Q: What does HSE give for Hf-site Nb neighboring Hf-site Mg in monoclinic hafnium oxide (P21/c) (charge -2, spin 1/2, about C1 symmetry, nucleus: Hf with 7 O at 2.05 to 2.25 Å, 3.39 Å from the atom with the most spin) (remark: hardly checked against measurements for such a metal; the isotropic part lacks core polarization)?
A: The ¹⁷⁷Hf isotropic hyperfine parameter a_iso is 5.26 MHz and the dipolar ¹⁷⁷Hf hyperfine coupling constant T (A∥ = a_iso + 2T) is 0.53 MHz.

Q: What does PBEsol on HSE06 geometries give for Zr-site La neighboring Zr-site La in HZO (Pc) (polar orthorhombic phase, Hf and Zr in alternate (001) planes, charge -1, spin 1/2, about C1 symmetry, nucleus: Hf with 7 O at 2.00 to 2.36 Å, 2.08 Å from the atom with the most spin) (remark: this charge is never the stable one; the isotropic part lacks core polarization)?
A: The ¹⁷⁷Hf isotropic hyperfine parameter a_iso is -15.6 MHz and the dipolar ¹⁷⁷Hf hyperfine coupling constant T (A∥ = a_iso + 2T) is -0.67 MHz.

Task: estimate the PBEsol on HSE06 geometries result for O-site N neighboring O-site F in hafnium silicate (I41/amd) (charge -1, spin 1/2, about Cs symmetry, nucleus: Hf with 1 N at 2.08 Å, 6 O at 2.11 to 2.32 Å and 1 F at 2.29 Å, 3.37 Å from the atom with the most spin) (remark: this charge is never the stable one; the isotropic part lacks core polarization).
Answer: ¹⁷⁷Hf isotropic hyperfine parameter a_iso 31.2 MHz and dipolar ¹⁷⁷Hf hyperfine coupling constant T (A∥ = a_iso + 2T) 1.77 MHz